r2SCAN with HSE06 band edges gives interstitial B in Ga3AlP4 [P-43m] (an ordered alloy) (remark: a lower state may be missing; a charge may not be stable; such peaks were too low in GaN) an Eem (radiative h⁺ capture, initial charge 0) of 1.39 eV.